We ran DFT-PBEsol on LaYO3 [P3m1] (+1.2% uniaxial strain along [1-100]) and found that its theoretical band gap is 3.9 eV.
When PdCu2O4 [I41/a] is calculated with DFT-r2SCAN, the formation energy is -0.6 eV per atom.
When NbMo$_{3}$Se$_{8}$ [Pm, no. 6] is calculated with r2SCAN+rVV10 (remark: doubtful: it includes the strain energy of another functional's geometry), the formation energy is -0.7 eV per atom.
We ran DFT-PBE on Pb$_{5}$S$_{2}$Se$_{2}$Te [I-4m2, no. 119] (pressure: 1 GPa) and found that its volume is 34 Å³ per atom.